First-principles data

| formula | symmetry | case | functional | remark | result |
|---|---|---|---|---|---|
| lanthanum arsenate | I4_1/amd, no. 141 | at a pressure of 8 GPa | LDA | doubtful | minimum first-shell coordination distance d_min of As 1.688 Å; longest center-to-vertex distance in the As coordination polyhedron 1.688 Å |
| zinc-blende lead(II) selenide | - | - | GFN1-xTB (tight binding) | - | relative total energy (Pm-3m phase taken as zero) -28.17 meV per atom |
| Y3AlN4 | Pm-3m, no. 221 | - | WC | - | theoretical band gap Eg 0.00 eV |
| ordered Sn0.125Ge0.875S0.125Se0.875 | Pm, no. 6 | - | r²SCAN | doubtful | electron effective mass 0.29 m0 |